orthorhombic Hg9Li (Pmmm, no. 47), on the lattice of Ag9Li by optPBE-vdW (remark: doubtful) => density of states within about 0.2 eV of the Fermi energy 0.293 states/eV per atom
Ti4SnSiN2 (P-6m2) by HSE06 => density of states within about 0.2 eV of the Fermi energy 0.413 states/eV per atom, VRH shear modulus G 90.99 GPa, Hill Young's modulus E_H 234.3 GPa, C11 267.1 GPa, C12 128.6 GPa, C13 135.6 GPa
trigonal Au4Bi3Ga3 (P3m1, no. 156), +0.5% biaxial strain in the (0001) plane by r2SCAN+SOC => density of states within about 0.2 eV of the Fermi energy 0.390 states/eV per atom
tetragonal Ga4Mn2Sc (I4/mmm, no. 139) by vdW-DF-cx => density of states within about 0.2 eV of the Fermi energy 0.625 states/eV per atom, spin polarization near the Fermi level -0.96 %, largest local magnetic moment (spin contribution) 2.466 μ_B